Crystal & Space group & Theory & ΔHf [eV atom⁻¹] \\
\hline
GaO3Sc & C2/m, #12 & DFT-PBEsol & -2.72 \\